Simulation summary

BiCa$_{4}$SbS (space group Cmcm)
functional: r²SCAN+rVV10
nearest neighbours (Ca–S): 2.57 Å
nearest neighbours (Ca–Sb): 3.11 Å
nearest neighbours (Ca–Bi): 3.13 Å

Ba6Au2AsI3 (space group C2/m)
functional: r²SCAN+rVV10
nearest neighbours (Ba–Au): 3.18 Å
nearest neighbours (Ba–As): 3.20 Å
nearest neighbours (Ba–I): 3.64 Å